Calculated properties

At the DFT-r2SCAN level, an extra Mo atom in amorphous SrTiO3 (charge 0, mean over cells' lowest sites) (remark: a learned potential made the glass) shows a Bader charge of Mo of 1.12 e and a M_tot of 0.0 μ_B.
At the r2SCAN on r2SCAN+rVV10 geometries level, a Mo atom (in Cl3Mo; bonded to 3 Cl, and to 3 Ir of the surface) of the adsorbed product of the step MoCl4* → MoCl3* + Cl* (earlier: MoCl5 dissociates at its bond to Cl) on clean Ir(111) surface (adsorbate coverage of 0.98 per nm²) (remark: the product may have lower forms) shows a ground-state QTAIM charge of Mo of 1.45 e, an atoms-in-molecules (AIM) charge on Mo with the core vacancy present and its charge counted of 1.00 e and a core-hole-induced increase in the adsorbate's Bader electron count (overestimates CT) of 1.30.
According to DFT-r2SCAN, interstitial Mo in TiSi2 [Cmcm] has a Bader charge on Mo of -1.02 e, a magnetic moment on the Mo atom of 0 μ_B, an Ω_rel of 32.7 Å3, a shortest molybdenum-silicon distance of 2.27 Å and a shortest molybdenum-titanium distance of 2.68 Å.